- Pb(111) on YF3(010) (β-YF3 structure): r2SCAN+rVV10 with HSE06 band edges n-type SBH 3.41 eV
- cubic TbHg(110) deposited on cubic DyNiSb(110): r2SCAN+rVV10 with HSE06 band edges (remark: this method failed a lab check: a barrier's change between two metals on one substrate; 4f levels left out) n-type SBH 0.14 eV, p-type SBH 0.29 eV